DFT results

r2SCAN+U run on BaMo2O4 [P2_12_12] finished: ρ_calc = 5.99 g/cm^3, signed distance to the hull of all other phases (positive above) = 56 meV atom⁻¹
r2SCAN+rVV10 run on TiRuTeO7 [P21/c] finished: volume per atom = 11.0 Å3/atom
r2SCAN meta-GGA run on LiTa12O12 [Im-3m] finished: shear strain corresponding to the ideal shear strength = 28 %, theoretical shear strength of the (001) planes in the a direction = 30.6 GPa
r2SCAN+rVV10 run on TaSe [I4/mmm] finished: total magnetic moment per atom = 0.00 Bohr magnetons per atom
r2SCAN meta-GGA run on Au2Al3 [R-3m] finished: E_form = -0.43 eV per atom
r2SCAN+rVV10 run on ZrTaV2Se6 [P2_1] finished: calculated E_g = 0.00 eV
r2SCAN meta-GGA run on MgReN3 [C2/c] finished: ρ_calc = 3.79 g/cm^3, cohesive energy E_c = 4.95 eV per atom
r2SCAN meta-GGA run on Y2ZnGeO6 [Ibca] finished: calculated direct band gap = 3.24 eV